Simulation summary

Crystal, Space group, Functional, Remark, Result
Na3Gd(CO3)3, "Ama2, orthorhombic", DFT-r2SCAN, -, bulk/shear modulus ratio 2.10; longitudinal sound velocity v_L 5.66 km/s; shear-wave speed c_s 3.05 km/s; mean sound speed 3.41 km/s; Debye temperature θ_D 443 K; κ_min 1.2 W/mK
CaLa2Ni4Al2, C2/m, DFT-r2SCAN, -, C46 5.8 GPa
C38H34Br2P2Pd, P-1, DFT-HSE06, -, calculated VBM–CBM gap 3.40 eV
CaSn4Se5, "Immm, orthorhombic", r2SCAN shifted to the HSE06 gap + SOC, -, calculated onset energy in excess of the band gap E_g 0.12 eV; photon energy at which the direct absorption coefficient reaches 10 μm⁻¹ 1.22 eV; absorption coefficient at 589 nm from direct transitions 54 per μm; ideal solar cell efficiency for a 0.5 μm thick absorber with direct absorption only 2.7 %
Sr4FeOsO8, Cmmm, r2SCAN+U, -, zz component of the Fe electric-field-gradient tensor in its principal axis system -4.81 ×10²¹ V/m²; (V_xx − V_yy)/V_zz at the Fe site 0.03
U2Pd2Sn, P4/mbm, DFT-r2SCAN, -, abs(m_spin) on U (SOC) 2.16 μB
full-Heusler Fe2MnGe, -, DFT-r2SCAN, -, "CIE L* 79; CIELAB a* (+ red, − green) 0.00; CIELAB b* 3; CIELAB chroma C* 3"
Ba2Sr2Ga3, "C2/m, monoclinic", DFT-r2SCAN, -, unscreened Drude ħω_p 2.88 eV; lowest unscreened intraband plasma energy over electric-field directions 1.65 eV; energy of the lowest-lying plasmon 9.57 eV; plasmonic quality factor −ε_1/ε_2 at 633 nm 0.41; solar energy absorption of an opaque layer 42 %; luminous transmittance of a 10 nm thick film 37 %
WPd12, "Im-3, cubic", DFT-r2SCAN, -, ħω_p 2.13 eV; rms Fermi velocity ⟨v_F²⟩^(1/2) 1.95 ×10⁵ m/s; bulk resistivity × electron mean free path 25.5 ×10⁻¹⁶ Ω m²
Cu(VO)2(PO4)2, P21/c, r2SCAN+U, -, separation of the two highest valence bands in the VBM spin channel 0.00 eV
Ba6UO8, "Fm-3m, cubic", r2SCAN+U, -, d_NN(U–O) 2.18 Å; d_NN(Ba–O) 2.74 Å
Eu4N2BrCl, "P-6m2, hexagonal", DFT-r2SCAN, -, volume 21.7 Å^3/atom
Pd8As2S, C2/m, DFT-r2SCAN, -, average Bader volume per Pd atom 15.7 Å³; average Bader volume per As atom 13.9 Å³; average Bader volume per S atom 14.8 Å³
Hf2ZrSi2, "P4/mbm, tetragonal", DFT-r2SCAN, -, "ε″ (interband, 0.5 eV) 57; ε″ (interband, 0.75 eV) 34; ε″ (interband, 1 eV) 26; ε″ (interband, 1.25 eV) 18; ε″ (interband, 1.5 eV) 19; ε″ (interband, 2 eV) 19"
Ca3Au2Bi, "P-3m1, trigonal", DFT-r2SCAN, -, bulk modulus K 42 GPa
K2ThMo3O12, "C2/c, monoclinic", DFT-r2SCAN, -, magnitude of the Th quadrupole coupling constant 870 MHz; Th NQR frequency ν_NQR (highest line) 256 MHz
ScNiRu2C, "P4/mmm, tetragonal", DFT-r2SCAN, -, product of resistivity and electron mean free path along the least favourable axis 61.2 ×10⁻¹⁶ Ω m²; spin polarisation of the current -50 %
Ti2Zn3, I4/mmm, DFT-r2SCAN, -, C11 192 GPa; C12 59.7 GPa; C13 88.4 GPa; C33 162 GPa; C44 106 GPa; C66 54.4 GPa
CsPuWO6, "Imma, orthorhombic", DFT-r2SCAN, -, volume 17.1 Å^3/atom
FeNi2Zn, "Pmmm, orthorhombic", DFT-r2SCAN, -, R at λ = 450 nm 59 %; R at λ = 550 nm 56 %; R at λ = 633 nm 59 %; R at λ = 650 nm 60 %
aluminogermanate sodalite Na4Al3Ge3O12I, -, DFT-r2SCAN, -, calculated VBM–CBM gap 4.15 eV
ZrFeIrAl, "F-43m, cubic", DFT-r2SCAN, -, modulus of elasticity in shear 117 GPa; elastic modulus 296 GPa; Poisson ratio (ν) 0.26; density ρ 10.3 g/cm³; inverse volume compressibility 206 GPa; A_U 0.01
Ag3OF2, "C2/m, monoclinic", DFT-r2SCAN, -, "effective hole mass along the ab-plane normal 1.2 mₑ; b-axis hole mass m_h,b 2.8 mₑ; m_h* along a 8.4 mₑ"
Rb3Y2NpTe6, "C2/m, monoclinic", r2SCAN+rVV10 shifted to the HSE06 gap, -, calculated onset energy in excess of the band gap E_g 0.63 eV; photon energy at which the direct absorption coefficient reaches 10 μm⁻¹ 3.04 eV; absorption coefficient at 589 nm from direct transitions 0.00 per μm; ideal solar cell efficiency for a 0.5 μm thick absorber with direct absorption only 11.3 %
NiO2 (nickel dioxide), "P63mc, hexagonal", DFT-HSE06, -, calculated minimum direct energy gap 2.78 eV; calculated E_g^SOC 2.52 eV
Sc6CuC4, Cmcm, DFT-r2SCAN, -, zz component of the Cu electric-field-gradient tensor in its principal axis system -5.23 ×10²¹ V/m²; (V_xx − V_yy)/V_zz at the Cu site 0.96; magnitude of the Cu quadrupole coupling constant 27.8 MHz; Cu NQR frequency ν_NQR (highest line) 15.9 MHz
CsKBeBr4, "P21/m, monoclinic", r2SCAN + SOC, -, energy separation of the spin-split valence bands 0.00 meV; spin-splitting coefficient α_VB 0.00 eV Å; conduction-band spin splitting 0.00 meV; conduction band spin splitting parameter α_c 0.00 eV Å
Tb2OsB6, Pbam, DFT-r2SCAN, "metallic, and in good metals electrons carry most of the heat", bulk/shear modulus ratio 1.10; longitudinal sound velocity v_L 6.99 km/s; shear-wave speed c_s 4.48 km/s; mean sound speed 4.92 km/s; Debye temperature θ_D 663 K; κ_min 1.8 W/mK
LaGe2, Cmmm, DFT-r2SCAN, -, bandwidth of hyperbolic dispersion 0.00 eV; average interband dielectric loss factor ε″ over the 800–2500 nm band 29
Ti2RuZn, P4/mmm, DFT-r2SCAN, -, C_abs/V of a small sphere in water (400–700 nm) 11 μm²/μm³; C_abs/V of a small sphere in water (700–1350 nm) 3.2 μm²/μm³
CsLiPb2Cl6, "P1, triclinic", r2SCAN + SOC, -, energy separation of the spin-split valence bands 0.00 meV; spin-splitting coefficient α_VB 0.10 eV Å; conduction-band spin splitting 430 meV; conduction band spin splitting parameter α_c 1.8 eV Å
NaAcP2S6, "P-1, triclinic", DFT-r2SCAN, -, formation energy relative to the convex hull 0.0 meV/atom; cohesive energy of the solid 4.06 eV per atom; density ρ 3.30 g/cm³; formation enthalpy with spin-orbit coupling -1.152 eV per atom